We ran r²SCAN with a full core hole on an O atom (neighbours Ga at 2.01 Å (which has 5 O), In at 2.11 Å (5 O), In at 2.17 Å (6 O); 2.05 Å from the defect) at an O vacancy (charge +2; the missing O was bonded to 3 In and 1 Ga; nearest metals In at 2.0 Å, In at 2.2 Å, Ga at 2.8 Å, In at 2.8 Å and In at 3.5 Å) in amorphous InGaZnO4 (cooled at 270 K/ps) (remark: such values missed their lab check; a learned potential made the glass; the structure isn't a minimum in HSE06; includes a lasting rearrangement of the glass) and found that its shift of the onset of the O K-edge absorption (relative to the same atom without the defect) is -0.69 eV and its shift of the centroid of the O K-edge absorption (relative to the same atom without the defect) is -0.16 eV.

We ran PBEsol + Landauer transport on the Σ17 (223) twin boundary in B20 CoSi (remark: the same calculation in r2SCAN missed its lab check on pure metals' clean boundaries; a lower structure may exist; sensitive to the cell, as the crystal has few channels; its magnetic state is unsure) and found that its specific resistance of one spin channel alone (spin up) is 36.9 fΩ m² and its specific resistance of one spin channel alone (spin down) is 33.3 fΩ m².

We ran binary-encounter-Bethe (BEB) theory on Hartree-Fock orbitals with an ωB97M-V threshold on gaseous SiMe3(CH2Ph) (name: (benzyl)trimethylsilane) (remark: this method missed its lab check) and found that its peak total electron-impact ionization cross section is 26.9 Å².

When lithium fluoride (LiF) (Fm3̄m) (in shear on (111) along [11-2], other stresses relaxed) is calculated with RPBE (remark: the same calculation in r2SCAN missed its lab check; in r2SCAN an instability sets in before the peak), the ideal shear strength (first peak of the true stress) is 6.62 GPa.

We ran PBEsol on the band of the N-H stretch of hydrogen-bonded NH2 bonded to Si (one mode per cell) at the reacting site before the step N-HfCl(NH2)2* + NH3 → N-Hf(NH2)3* + HCl (earlier: HfCl4 binds at N-H and loses Cl as HCl, then NH3 replaces the grafted group's Cl with NH2, releasing HCl (twice)) on NH₂/NH-terminated β-Si₃N₄(0001) (6.0 NH₂ nm⁻², 6.0 NH nm⁻²) (1.5 nm² cell) (remark: not checked against measurements) and found that its infrared intensity (per cell, field normal to the surface) is 43 km/mol.

When an unsupported w-ZnO(101̄0) film (P6_3mc, 6 cation layers) (2×1 cell, bare, doped with 1 In for Zn and 1 N for O per 34 Å² cell, dopants in the second cation layer) is calculated with one-shot HSE06 on r²SCAN+rVV10 orbitals and geometries (remark: not checked against measurements), the solution energy (taking up bixbyite In2O3 and NH3 and giving off wurtzite ZnO and H2O) is 1.860 eV per In.

When zirconium carbide (ZrC) (Fm3̄m) (in tension along [100], other stresses relaxed) is calculated with r2SCAN, the true tensile stress (at 1% tensile strain) is 4.09 GPa, the true tensile stress (at 2.5% tensile strain) is 9.44 GPa, the true tensile stress (at 5% tensile strain) is 16.6 GPa and the true tensile stress (at 7.5% tensile strain) is 21.7 GPa.

We ran HSE06 on Ge_Zn in zinc-blende ZnSe (F4̄3m) (in its lowest form at each charge) (remark: not checked against measurements) and found that its change in formation energy at a hydrostatic volume change of -1.5% (charge +2, Fermi level at the valence band top) is 70 meV, its change in formation energy at a hydrostatic volume change of +1.5% (charge +2, Fermi level at the valence band top) is -70 meV, its change in formation energy at -2% biaxial strain in the (001) plane (charge +2, Fermi level at the valence band top) is 194 meV, its change in formation energy at +2% biaxial strain in the (001) plane (charge +2, Fermi level at the valence band top) is 113 meV, its change in formation energy at -1% strain under uniaxial stress along [110] (charge +2, Fermi level at the valence band top) is 108 meV and its change in formation energy at +1% strain under uniaxial stress along [110] (charge +2, Fermi level at the valence band top) is 31 meV.

We ran PBEsol at r²SCAN's lattice on the Nb_Zr-Hᵢ associate in monoclinic ZrO₂ (charge +1, C1 symmetry) and found that its bond length H-O (at the defect) is 0.998 Å and its distance H···O (to the nearest acceptor that the defect's H faces) is 1.894 Å.

When the band of the rock of NH2 bonded to Si (mixed with the motion of the slab's own bonds; 7 modes per cell) at the reacting site before the step N-H* + HfCl4 → N-HfCl3* + HCl on (101) surface of α-cristobalite SiO₂ with 4.9 NH₂ groups per nm² (1.6 nm² cell) is calculated with rev-vdW-DF2 (remark: not checked against measurements; one of several forms of this termination), the infrared intensity (per cell, field normal to the surface) is 20 km/mol.

When the band of the antisymmetric deformation of CH3 bonded to N (the lower in wavenumber of 2 such; one mode per cell) at the reacting site after the step Hf(NMe2)4 → Hf(NMe2)3* + NMe2* on Ru(0001) with hcp-site O at one-quarter-monolayer coverage in a (2×2) arrangement (1.0 nm² cell) is calculated with rev-vdW-DF2 (remark: not checked against measurements; the product may have lower forms), the infrared intensity (per cell, field normal to the surface) is 0.4 km/mol.

We ran HSE06 on r²SCAN geometries on bulk AlP (F-43m) in which 3.12% of the aluminum sites are occupied by carbon (impurity density 7.6×10²⁰ cm⁻³) (periodic array of neutral dopants, at the undoped r2SCAN lattice, no spin-orbit coupling) (remark: not checked against measurements) and found that its computed mean energy of the majority-spin impurity band in the gap (above the valence band edge) is 1.72 eV, its computed bottom of the majority-spin impurity band in the gap (above the valence band edge) is 1.42 eV, its computed top of the majority-spin impurity band in the gap (above the valence band edge) is 1.80 eV, its filling of the majority-spin impurity band in the gap is 100 %, its share on C of the majority-spin impurity band in the gap is 23 % and its share on C's neighbors of the majority-spin impurity band in the gap is 39 %.

When gaseous MgCl(NiPr2)⁻ (doublet, anion of: chloro(diisopropylamido)magnesium) is calculated with ωB97X-D3(BJ), the zero-point energy is 5.314 eV.

When tetragonal (P42/nmc) Hf0.5Zr0.5O2 with C on 1.56% of the anion sites and compensating vacancies on 1.56% of the O sites (stress-free, one quasi-random Hf16Zr16CO62 cell) is calculated with r2SCAN (remark: the same calculation in r2SCAN+rVV10 missed its lab check; the tetragonal cell is distorted, and is tetragonal only on average; the cell is held, and may deform if free), the mean static permittivity (at fixed strain) is 64.5, the lowest principal static permittivity (at fixed strain) is 19.3, the middle principal static permittivity (at fixed strain) is 52.6 and the highest principal static permittivity (at fixed strain) is 121.6.

We ran PBE0-D3(BJ)/SMD//B3LYP-D4 on Si-Si bond cleavage in SiH₂(SiH₃)-SiH₃ (a cluster model of silicon) by HF₂⁻ in aqueous solution (4 further explicit waters, etchant at 1 mol/L, associative path) (remark: this method missed its lab check) and found that its Gibbs energy barrier at 25 °C (largest rise from the reactants or any minimum reached first) is 109.2 kJ/mol and its log10 of the Eyring rate per bond in s⁻¹ (25 °C, 1 mol/L of etchant) is -6.3.

We ran r²SCAN+rVV10 on an orthorhombic (Pca2_1) HfO₂(001) ferroelectric capacitor with W(110) electrodes at zero bias (8 cation planes thick, bcc W strained to fit the film, abrupt single-domain model, polarization counted from cubic fluorite, with 1 O removed for each outermost cation at its top interface, polarized toward the top interface) (remark: not checked against measurements; includes any change in the interface's reconstruction) and found that its energy change from the stoichiometric interface (relative to O2 at 0 K, uncorrected) is 4.98 eV per O removed.